compound	symmetry	system	functional	remark	result
CaPtIn5	P4/mmm, no. 123	-	r²SCAN	-	a-axis lattice constant 4.715 Å; unit cell dimension c 7.472 Å; ρ 8.090 g/cm3; mean nearest-neighbour distance 2.927 Å
BeCdGeS3O	P1, no. 1	-	SCAN0	-	calculated energy band gap 3.99 eV
In5N4P	R3m, no. 160	at 5 GPa	r²SCAN	without LO-TO splitting	highest-frequency Γ mode without LO–TO splitting 595 cm⁻¹
WRu2Cu	Fm-3m, no. 225	-	PBEsol+DMFT	-	maximum PM-phase persistent d-shell moment 0.105 Bohr magnetons; max. d-shell μ_inst 1.506 Bohr magnetons; mass enhancement factor 1.119
Pb3Sn3SeS5	Cm	-	PBE0	doubtful: it includes the strain energy of another functional's geometry	mixing enthalpy with respect to R3m PbSnSe2 and R3m PbSnS2 1.051 meV per atom
HfPtSe3Te	P3m1, no. 156	biaxially strained by +1.5% in the (0001) plane	r2SCAN+D3(BJ)	without LO-TO splitting	highest-frequency Γ mode without LO–TO splitting 212 cm⁻¹
yttrium pyrogermanate	P2_1/m, no. 11	-	r²SCAN	-	ρ 4.792 g/cm3; mean nearest-neighbour distance 1.825 Å; a-axis lattice constant 5.246 Å; lattice parameter b 8.127 Å; unit cell dimension c 7.522 Å; ∠(a, c) of the conventional cell 109.9 degrees
Pb5SnS5Te	P3m1, no. 156	-3% biaxial strain in (11-20), no Poisson relaxation	HSE	-	D(E) averaged from about 0.4 eV below to about 0.4 eV above EF 0.053 states/eV per atom